{"compound": "KLiS", "space_group": "P-6m2", "method": "DFT-PBEsol", "ρ [g/cm3]": 1.925, "average nearest-neighbor distance [Å]": 2.688, "lattice parameter a [Å]": 4.123, "c-axis length [Å]": 4.576, "S-site bond length averaged over the 3 nearest neighbours [Å]": 2.381}
{"compound": "As2BaNiTi", "space_group": "I-4m2", "method": "DFT-r2SCAN", "ρ [g/cm3]": 6.007, "average nearest-neighbor distance [Å]": 2.661, "lattice parameter a [Å]": 4.020, "c-axis length [Å]": 13.47, "Ba-site bond length averaged over the 8 nearest neighbours [Å]": 3.441}
{"compound": "Al3As2N", "space_group": "Cmc2_1", "method": "DFT-r2SCAN", "ρ [g/cm3]": 3.849, "average nearest-neighbor distance [Å]": 2.100, "lattice parameter a [Å]": 11.18, "lattice parameter b [Å]": 6.346, "c-axis length [Å]": 5.955, "average distance from N to its 4 nearest neighbors [Å]": 1.937}
{"compound": "Cu3Ni", "space_group": "Pmm2", "method": "DFT-r2SCAN", "ρ [g/cm3]": 9.284, "average nearest-neighbor distance [Å]": 2.482, "lattice parameter a [Å]": 2.516, "lattice parameter b [Å]": 4.113, "c-axis length [Å]": 4.309, "Ni-site bond length averaged over the 12 nearest neighbours [Å]": 2.506}
{"compound": "Al2H2SSe", "space_group": "P1", "method": "r2SCAN+D3(BJ)", "ρ [g/cm3]": 2.316, "average nearest-neighbor distance [Å]": 1.809, "lattice parameter a [Å]": 3.650, "lattice parameter b [Å]": 6.313, "c-axis length [Å]": 11.00, "average distance from Se to its 3 nearest neighbors [Å]": 2.432}
{"compound": "spinel CdIn2O4", "space_group": "Fd-3m", "system": "-1% uniaxial strain parallel to [001]", "method": "DFT-HSE06", "ρ [g/cm3]": 6.965, "average nearest-neighbor distance [Å]": 2.178, "shortest Cd–neighbor distance in the first coordination shell [Å]": 2.199, "distance from Cd to its farthest first-shell neighbor [Å]": 2.199, "mean transverse normal strain [%]": 0.394, "experimental value": "unstrained CdIn2O4 (spinel, Fd-3m): density 6.92 g/cm³ (powder)"}
{"compound": "GaLiPdZr", "space_group": "F-43m", "method": "DFT-r2SCAN", "ρ [g/cm3]": 7.282, "average nearest-neighbor distance [Å]": 2.729, "lattice parameter a [Å]": 6.301, "Zr-site bond length averaged over the 8 nearest neighbours [Å]": 2.729}
{"compound": "Rb2CdBr4", "space_group": "I4/mmm", "method": "DFT-r2SCAN", "ρ [g/cm3]": 3.870, "average nearest-neighbor distance [Å]": 2.938, "lattice parameter a [Å]": 5.518, "c-axis length [Å]": 17.00, "Cd-site bond length averaged over the 6 nearest neighbours [Å]": 2.753}
{"compound": "In2SSe2", "space_group": "Cm", "method": "DFT-r2SCAN", "ρ [g/cm3]": 4.822, "average nearest-neighbor distance [Å]": 2.539, "lattice parameter a [Å]": 13.59, "lattice parameter b [Å]": 4.046, "c-axis length [Å]": 5.782, "angle β between the conventional lattice vectors a and c [degrees]": 114.6}
{"compound": "AgGaGeS3Se", "space_group": "P1", "method": "DFT-r2SCAN", "ρ [g/cm3]": 4.282, "average nearest-neighbor distance [Å]": 2.303, "lattice parameter a [Å]": 5.745, "lattice parameter b [Å]": 5.845, "c-axis length [Å]": 6.331, "Ag-site bond length averaged over the 4 nearest neighbours [Å]": 2.574}
{"compound": "Li3AgBr2", "space_group": "I4/mmm", "method": "DFT-HSE06", "ρ [g/cm3]": 3.806, "average nearest-neighbor distance [Å]": 2.692, "lattice parameter a [Å]": 3.841, "c-axis length [Å]": 17.06, "Li-site bond length averaged over the 6 nearest neighbours [Å]": 2.760}
{"compound": "Pb5Sn3", "space_group": "R3m", "method": "DFT-r2SCAN", "ρ [g/cm3]": 7.307, "average nearest-neighbor distance [Å]": 2.929, "lattice parameter a [Å]": 4.815, "c-axis length [Å]": 47.26, "Pb-site bond length averaged over the 4 nearest neighbours [Å]": 2.960}